Compound	Symmetry	Case	Functional	Workfunction [eV]
Ni<sub>2</sub>BeSi	Fm-3m	(211) slab, spin-restricted	r²SCAN	4.75
MgTaAs<sub>2</sub>	P6<sub>3</sub>/mmc	(10-14) slab	r²SCAN	4.55
MnFeAl<sub>4</sub>	P4/mmm	(110) slab	r²SCAN	4.35
NiPtAl<sub>2</sub>	Fm-3m	(111) slab, spin-restricted	r²SCAN	4.43
Ti<sub>3</sub>Ta<sub>2</sub>Ir<sub>3</sub>O	P6<sub>3</sub>/mcm	(10-11) slab	GGA-PBEsol	4.03
Li<sub>17</sub>Mg<sub>18</sub>Ni<sub>4</sub>	I4/mmm	(001) slab	r²SCAN	2.96
Sr<sub>4</sub>Bi<sub>3</sub>	I-43d	(100) slab	r2SCAN+rVV10	2.80
ZrVZn<sub>4</sub>	P6<sub>3</sub>mc	(21-30) slab	r²SCAN	4.51